Calculated properties

r2SCAN meta-GGA gives RuSr3O6 (space group R-3) a lattice constant a of 9.814 Å and a lattice constant c of 11.34 Å.

r2SCAN meta-GGA gives the SnIn5(10-10) surface (space group R32) (film thickness 8.2 Å) a work function of 4.0 eV.

DFT-LDA gives Ru9Ir7 (space group P3m1) (remark: doubtful: it includes the strain energy of another functional's geometry) a formation energy of 0.0 eV per atom.

r2SCAN meta-GGA predicts that a neutral Cd-on-Po antisite in CdPo (space group F-43m) (32-atom cell) has a mean outward shift of the defect site's first shell of neighbours of -0.021 Å and a largest shift of a host atom of 0.021 Å.

DFT (PBEsol) gives the ordered Sr0.5Ca1.5Ge(110) surface (space group Pmc2_1) (film thickness 8.5 Å) an ionization potential of 2.5 eV.

HSE06 hybrid DFT predicts that a neutral H interstitial in MgZn2WO6 (space group R3) (40-atom cell, from the pure elements) (remark: doubtful: it includes the strain energy of another functional's geometry) has a formation energy of 0.7 eV.

DFT (PBEsol) gives a (100)-oriented slab of NiSiSe (about 8 Å thick, with sulfur in place of the outermost selenium) a mean distance to the nearest neighbour of 2.213 Å, a height between the outermost atoms of 6.670 Å and a distance from a replaced site to the nearest atom of the rest of the film of 2.233 Å.

DFT (PBEsol) predicts that the ordered Mg0.2Cd0.8Se0.4Te0.6(11-20) surface (space group R3m) (film thickness 8.9 Å) has an electron affinity of 4.1 eV.

DFT (PBEsol) predicts that V_{N}× (next to 3 Nb and 3 Zr) in NbZrHfN3 (space group P-6m2) (48-atom simulation cell, with respect to the elemental phases) has a formation energy of 3.3 eV.

r2SCAN meta-GGA predicts that Cr_{V} in L12 Co3V (1/8 substitution) has a lattice constant a of 3.472 Å, a mean distance from the doped site to its 12 nearest neighbours of 2.434 Å and a change in volume per atom of -0.372 %.

r2SCAN meta-GGA predicts that Nb_{Sc} in ZnNiRuSc (space group F-43m) (1/8 substitution) has a substitution energy of -0.2 eV.

SOGGA11 gives Cd_{In} in ordered CuIn0.5Ga0.5Te2 (space group I-42m) (1/4 substitution) a substitution energy of 0.0 eV.

HISS gives Y4Pd2Ag (space group R-3m) a calculated band gap of 0.0 eV.

SOGGA gives AuBi2Te (space group R-3m) (remark: doubtful: it relaxed to a cell whose proportions differ from the given one's by over 8%) a volume of 28 Å³ per atom.

r2SCAN meta-GGA predicts that the (010) surface of Ba2SrIn2As4 (space group C2/m) (6.5 Å film) has a calculated smallest direct gap of 0.590 eV.

DFT (PBEsol) predicts that the Ti2CoGe2(100) surface (space group P4/mbm) (film thickness 12.1 Å) has a density of states within about 0.2 eV of the Fermi level of 0.613 states/eV per atom.